Computed values

Calculations on TaZrCGe [P-6m2] with rev-vdW-DF2 yield an average volume per atom of 15.2 A^3/atom.
Calculations on Hf2O [P-3m1] with optB88-vdW yield an average volume per atom of 15.5 A^3/atom.
With PBEsol, we obtain for SnPb3STeSe2 [Pmm2] an average volume per atom of 28.8 A^3/atom.
Calculations on CsNaLiTaS4 [I-4] (external pressure of 2 GPa) with r2SCAN yield an average volume per atom of 26.0 A^3/atom.